Simulation summary

Within r2SCAN+rVV10, BP (110) [F-43m] deposited on NaN3 (01-12) [R-3m] is found to have a work of separation per unit area of 0.48 J/m2, a smallest cross-interface atomic separation of 1.61 Å and an interface dipole of 2.37 eV.
Within r2SCAN+rVV10, Mo3Si (110) [Pm-3n] deposited on Cu15Si4 (110) [I-43d] is found to have a work of separation per unit area of 4.56 J/m2, a smallest cross-interface atomic separation of 2.48 Å and a ΔΦ (Mo3Si relative to Cu15Si4) of -0.53 eV.
Within r2SCAN+rVV10, Sn (100) on Ni2B (101) is found to have an interface separation energy of 2.67 J/m2, a Young's contact angle of 0 deg and an interfacial distance of 1.66 Å.
Ta4AlC3 (0001) [P63/mmc] deposited on RbAgO (110) [I4/mmm] was studied in r2SCAN+rVV10 (remark: this method failed a lab check: work of separation), where its work of separation per unit area equals 2.91 J/m2.